Q: What does HSE06 on r2SCAN geometries give for an O atom (bonded to 1 In and 3 Zn; to 1 In and 2 Zn without the defect; 3.33 Å from the defect) at an O vacancy holding two H (charge +2; as one H on metal and a hydroxyl; the missing O was bonded to 2 In and 2 Zn; nearest metals Zn at 1.9 Å, Zn at 2.0 Å, In at 2.3 Å, In at 2.7 Å and Ga at 3.5 Å) in underdense amorphous InGaZnO<sub>4</sub> of density 5.24 g/cm³ (remark: such values missed their lab check; a learned potential made the glass)?
A: The quadrupole coupling C_Q of ¹⁷O is 2.22 MHz.

Q: What does r2SCAN+rVV10 give for the etch step (*O)SiF3 + HCl(g) → *OH + SiClF3(g) (HCl breaking the last Si-O back bond; once the site has reacted with 1 HF) on F-terminated α-quartz SiO<sub>2</sub>(0001) (9.7 F/nm²) (1.44 nm² surface cell) (remark: one edge is a state of the slab's back)?
A: The lowest unoccupied level of the slab (after the step, with any gaseous product gone, relative to vacuum) is -2.67 eV.